Computed values

Formula; System; Theory; Remark; Result
amorphous ternary oxide containing indium and zinc in a mole ratio of 1 to 5; "O atom (bonded to 4 Zn; 3.30 Å from the defect) at an O vacancy with one H 3.5 Å away (charge -1; as H on metal; the missing O was bonded to 1 In and 3 Zn; the metals nearest to the vacant site are In at 1.6 Å, Zn at 1.9 Å, Zn at 2.6 Å, Zn at 2.6 Å and Zn at 3.0 Å)"; LAK on r²SCAN geometries; "such values missed their lab check; a learned potential made the glass; metals trap two of the electrons, and in HSE06 such forms are almost never as stable as charge +1; includes a lasting rearrangement of the glass"; ¹⁷O NMR quadrupolar coupling parameter C_Q 2.72 MHz
clean Si(001)-2×1; "reaction SiH2Br2(g) → SiH2Br* + Br* (dissociative adsorption; the two halves go to the two atoms of one dimer) at whichever two nearby dimer atoms give the lowest path (bare Si and bare Si), 2.36 nm² cell"; r²SCAN+rVV10; this method missed its lab check on barriers; "ΔE‡ (from the adsorbed state) 0.08 eV; overall kinetic barrier (largest cumulative energy climb between any state and a later one) 0.08 eV"
m-HfO2; indium–copper defect pair (In_{Hf}–Cu_{i}), charge -1, spin 1/2, about C1 symmetry, nucleus: Cu with 3 O at 1.96 to 2.27 Å, 1 In at 2.58 Å and 3 Hf at 2.58 to 2.76 Å, part of the defect and with the most spin; DD-PBE0 on HSE06 geometries; this charge is never the stable one; net spin within the atom's Voronoi cell 0.264 electrons
gas-phase reaction W(CH3O)F5 + CH3OH → W(CH3O)2F4 + HF; -; transition-state theory with Eckart tunneling on ωB97M-V//ωB97X-D3(BJ); this method missed its lab check on rates; "decadic logarithm of the fraction of reactive collisions in the infinite-pressure limit at 100 °C -13.7; decadic logarithm of the fraction of reactive collisions in the infinite-pressure limit at 200 °C -12.1; decadic logarithm of the fraction of reactive collisions in the infinite-pressure limit at 300 °C -11.1; decadic logarithm of the fraction of reactive collisions in the infinite-pressure limit at 400 °C -10.3"